| formula | symmetry | case | functional | remark | result |
|---|---|---|---|---|---|
| C | Fd-3m | Cl on C's site, net spin 1 μB at charge +2 and 2 μB at charge +1 | HISS | the spin is unsure; this method missed its lab check | ε(2+/+) − E_v 1.48 eV; E_c − ε(2+/+) 4.54 eV |
| ZB GaAs | - | Pt_{Ga} defect, charge +1, spin 1, about Cs symmetry, nucleus: As with 1 Pt at 2.44 Å and 3 Ga at 2.47 to 2.48 Å, 2.44 Å from the atom with the most spin | DFT-HSE06 | the ground state is unsure; sensitive to the k-mesh; the isotropic part lacks core polarization; in a test radical the isotropic part was over 25% off the all-electron value | smallest-magnitude principal value of the ⁷⁵As hyperfine tensor 61.6 MHz; principal HFCC A(⁷⁵As), intermediate in magnitude 74.0 MHz; ⁷⁵As hyperfine principal component A_zz (largest in magnitude) 179 MHz |
| a-InGaO (In:Ga = 1:5) | - | In atom (with a share of the trapped electrons; neighbours O at 2.11, 2.19, 2.24 and 2.30 Å; nearest metal Ga at 2.62 Å; 3.51 Å from the defect) at an O vacancy holding one H (charge -1; as H on metal; the missing O was bonded to 3 Ga; nearest metals Ga at 1.9 Å, Ga at 2.1 Å, Ga at 2.2 Å, Ga at 3.2 Å and Ga at 3.3 Å) | LAK ΔSCF on r²SCAN geometries | not checked against measurements; a learned potential made the glass; metals trap two of the electrons, and in HSE06 such forms are almost never as stable as charge +1; without the cell's charged background, about 0.2 eV higher per unit of positive charge | indium 3d core-level binding energy minus its mean value in the film without defects -0.82 eV |
| Al₂Sc | Fd3̄m, cubic | - | PBEsol on rescaled r²SCAN geometries | not checked against measurements | bulk ballistic conductance per unit area along [101̄] at room temperature 0.545 ×10¹⁵ S/m² |
| bare GaN(10-10) | - | etch step *GaBr + HBr(g) → *GaBr-Br + H (on 1 N), where Br is shared with Ga (HBr splitting its H-Br bond; once the site has reacted with 1 HBr), 0.99 nm² cell | HSE06-D3(BJ)//r²SCAN+rVV10 | not checked against measurements; other bonds change too; the product isn't quite the equation's | energy of reaction (infinitely separated reactants to product) -2.84 eV |
| a-InZnO (In:Zn = 1:5) | - | O atom (bonded to 4 Zn; 3.89 Å from the defect) at an O vacancy (charge 0; the missing O was bonded to 2 In and 2 Zn; nearest metals Zn at 1.7 Å, In at 1.9 Å, In at 2.3 Å, Zn at 2.3 Å and Zn at 2.9 Å) | HSE06 on r²SCAN geometries | such values missed their lab check; a learned potential made the glass; it may ionize in a larger cell | oxygen-17 quadrupolar coupling C_Q -2.09 MHz |
| W(110) clean surface | - | reaction NH2* → NH* + H* (ligand's decomposition on a metal; following NH3 → NH2* + H), 1.13 nm² slab cell | transition-state theory on RPBE//r²SCAN+rVV10 | not checked against measurements | log10 k (k in s⁻¹) at 100 °C 6.5; log10 k (k in s⁻¹) at 200 °C 7.9; log10 k (k in s⁻¹) at 300 °C 8.9; log10 k (k in s⁻¹) at 400 °C 9.5 |
| C-type Y₂O₃ | - | Si_{Y} defect, Y site with O coordination number 6 and average bond distance 2.28 Å, supercell moment 0 μB for charge -1, 1 μB for charge -2, metastable atomic arrangement for charge -2 | HSE06 + one-dimensional multiphonon theory | it has rearranged away from the named sites; from an extrapolated curve; such values missed their lab check badly, and real capture can be far faster | σ_n (direct multiphonon, 300 K, q = -1) 4.8e-20 cm²; σ_n (direct multiphonon, 150 K, q = -1) 1.5e-23 cm²; σ_n (direct multiphonon, 450 K, q = -1) 1.4e-18 cm²; nonradiative electron capture coefficient at room temperature, direct multiphonon emission, for a center initially in charge state -1 7.8e-13 cm³/s; local Arrhenius activation energy of the electron-capture cross-section σ_n at about 300 K, trap charge -1 before capture 0.25 eV |